At the unimolecular rate theory on CCSD(T)//PBE0-D3(BJ) level, gaseous F2 (10 Pa in 100 Pa of N2) (remark: the same calculation in ωB97M-V missed its lab check on main-group rates) shows a log10 of the upper-bound overall first-order rate of one-step unimolecular decomposition in s⁻¹ at 100 °C of -12.9, a log10 of the upper-bound overall first-order rate of one-step unimolecular decomposition in s⁻¹ at 200 °C of -8.7, a log10 of the upper-bound overall first-order rate of one-step unimolecular decomposition in s⁻¹ at 300 °C of -6.0, a log10 of the upper-bound overall first-order rate of one-step unimolecular decomposition in s⁻¹ at 400 °C of -4.2 and a lower bound on the temperature at which the total one-step unimolecular decomposition rate reaches 0.01 s⁻¹ of 565 °C.
According to HSE06, O-deficient site (V_O) with 2 F added, close to the monoclinic HfO₂(001)/a-SiO₂ interface (0.2 Å into the monoclinic HfO2 from interface 1) (remark: one site in one model) has a net spin magnetic moment in charge state -2 of 0.00 μ_B.